According to TASK, the monoclinic AlInPSb (010) surface (#9) (12.7 Å film) has an ionization energy of 5.22 eV.